Task: estimate the AM05 result for Cu₇Au in Fm3̄m.
Answer: E_f 0.00 eV atom⁻¹